gaseous Au(N2)⁻, singlet, anion of: (dinitrogen)gold; ωB97X-D3(BJ); distance between the central Au atom and a coordinating N atom 4.132 angstrom